rev-vdW-DF2//r2SCAN+rVV10 run on benzene adsorbed on amorphous SiO2 with 4.1 Si-CH3 per nm², coverage 0.69 per nm², intact (remark: not checked against measurements; one small patch, and a learned potential made the glass) finished: E_slab+ads − E_slab − E_ads,free = -0.54 eV